Compound, Space group, Theory, Result
YHf4Rh5, P4/mmm, DFT (r2SCAN), mean Bader charge on yttrium atoms 1.59 e; mean Bader charge on hafnium atoms 1.64 e; mean Bader charge on rhodium atoms -1.63 e
Na3Tl3CaCl8, R-3m, r2SCAN+rVV10, mean Bader charge on sodium atoms 0.88 e; mean Bader charge on thallium atoms 0.73 e; mean Bader charge on calcium atoms 1.59 e; mean Bader charge on chlorine atoms -0.80 e